Calculated properties

Within r2SCAN meta-GGA, Y2Mg3Au4 in P-3m1 is found to have a K_0 of 77 GPa.